crystal  symmetry  case  method  remark  ΔE_sub [eV]
Ti₅Sn₃  P6₃/mcm  lutetium substitutional on tin, 1 in 12  r2SCAN+SOC  -  2.58
In₄N₃P  P3m1  tin substitutional on indium (site 2 of 4), 1 in 16  HSE06  doubtful: it includes the strain energy of another functional's geometry  0.72
InGa₂P₂Sb  Imm2  selenium substitutional on phosphorus (next to 4 Ga), 1 in 10  r2SCAN+rVV10+SOC  doubtful: it includes the strain energy of another functional's geometry  0.39
A15 Nb₃Rh  -  arsenic substitutional on rhodium, 1 in 8  r2SCAN+SOC  -  -0.31
NaH₃PNO₃  P6₃  strontium substitutional on sodium, 1 in 6  r2SCAN  doubtful  1.14
Sc2Ge  P4/nmm  Sn substituting for Ge, 1 in 8  r2SCAN  -  0.50
Ni₅B₃  Fmmm  zinc substitutional on nickel (4-fold site), 1 in 20  BEEF-vdW  doubtful: it includes the strain energy of another functional's geometry  1.19
Nb₇V  I4/mmm  zirconium substitutional on vanadium, 1 in 4  r2SCAN  -  0.23
MnPtPd₂  P4/mmm  chromium substitutional on manganese, 1 in 8  PET-OMat-S (machine-learned potential)  -  0.59
Pb7S2Se5  C2/m  I substituting for S, 1 in 6  r2SCAN+SOC  doubtful: it includes the strain energy of another functional's geometry  0.24
LaY4Ag  P4/mmm  Cu substituting for Ag, 1 in 4  PET-OMat-S (machine-learned potential)  -  0.27
Cs₂CdSnCl₆  Fm-3m  sulfur substitutional on chlorine, 1 in 18  r2SCAN  -  2.28